DFT results

Within LDA, CaAg6Pb2 (space group P4/mmm) (remark: doubtful: the k-mesh, or the interpolation on it, may be too coarse) is found to have a mean density of states in a window of roughly ±0.2 eV centred on E_F of 0.351 states/eV per atom.
Hg5CdS2Te4 (space group P3m1, no. 156) was studied in SG4, where its VRH shear modulus G equals 13.43 GPa, its Young's modulus E in the Hill approximation equals 36.60 GPa, its c11 equals 66.23 GPa, its c12 equals 34.30 GPa, its c13 equals 30.92 GPa and its c33 equals 74.42 GPa.
Within PBEsol, TaLaMg2O6 (space group R-3, no. 148) (uniaxial strain ε = +2% along [11-20]) (remark: doubtful) is found to have a m_h* (harmonic average over directions) of 2.520 mₑ.
Within r2SCAN, Ni12AlAs3 (space group P4/mmm) is found to have an atomic volume of 11 Å³/atom.